GGA-PBEsol run on ordered Ge0.3Si0.7 [Imm2], under biaxial strain of -1.6% in the (001) plane finished: computed E_gap = 0.2 eV; vs experimental value: Ge0.3Si0.7 (alloy, amorphous): optical gap = 1.5 eV (film, hydrogenated amorphous alloy)
GGA-PBE run on NaTi2CAs [P4mm] finished: computed E_gap = 0.0 eV
HSE06@PBE run on wurtzite ZnSe, under biaxial strain of +1.2% in the (10-10) plane finished: computed E_gap = 2.0 eV; vs experimental value: unstrained ZnSe (wurtzite, P63mc): band gap = 2.8 eV
PBEsol+D3(BJ) run on InGa5P6 [Cm], +3.6% shear strain between [100] and [001] finished: computed E_gap = 1.0 eV